compound & system & theory & remark & result \\
\hline
*SiBrI2 → *SiBrI + *I on NbSi2(10-12) (Si-terminated) & - & harmonic transition-state theory on optB88-vdW//rev-vdW-DF2 & the same calculation in rev-vdW-DF2 missed its lab check on barriers & log10 of the forward rate coefficient in s⁻¹ at 200 °C 11.7; log10 of the forward rate coefficient in s⁻¹ at 300 °C 11.9; log10 of the forward rate coefficient in s⁻¹ at 400 °C 12.0; log10 of the site-normalized backward rate constant in s⁻¹ at unit coverages, 300 °C 7.9 \\
surface reaction Al(CH3)3(ads) → Al(CH3)2(ads) + CH3(ads) on Ru(0001) at an initial CH3 coverage of 5.9 nm⁻² & simulation cell of 1.02 nm² in the surface plane & harmonic transition-state theory on r²SCAN+rVV10//rev-vdW-DF2 & the same calculation in rev-vdW-DF2 missed its lab check on clean surfaces' barriers; the layer rearranges into a higher form than its reference, and a lower one may exist; may be too fast, as any rise to the separated fragments isn't counted & log10 of the forward rate coefficient in s⁻¹ at 200 °C 10.0; log10 of the forward rate coefficient in s⁻¹ at 300 °C 10.7; log10 of the forward rate coefficient in s⁻¹ at 400 °C 11.1; log₁₀ of the reaction probability per gas-surface collision at 300 °C, without blocking by the layer 0.0 \\
dissociation of adsorbed CH2CH(C)O into adsorbed CHCH(C)O and H on Mo(111) & - & harmonic transition-state theory on r²SCAN+rVV10//rev-vdW-DF2 & the same calculation in rev-vdW-DF2 missed its lab check on barriers & log10 of the forward rate coefficient in s⁻¹ at 200 °C 6.4; log10 of the forward rate coefficient in s⁻¹ at 300 °C 7.5; log10 of the forward rate coefficient in s⁻¹ at 400 °C 8.3; log10 of the site-normalized backward rate constant in s⁻¹ at unit coverages, 300 °C 3.1 \\
MoOBr(ads) → MoO(ads) + Br(ads) on Si-terminated tetragonal MoSi2(112) & - & harmonic transition-state theory on rev-vdW-DF2 & this method missed its lab check on barriers & log10 of the forward rate coefficient in s⁻¹ at 200 °C 6.3; log10 of the forward rate coefficient in s⁻¹ at 300 °C 7.4; log10 of the forward rate coefficient in s⁻¹ at 400 °C 8.1; log10 of the site-normalized backward rate constant in s⁻¹ at unit coverages, 300 °C 9.1 \\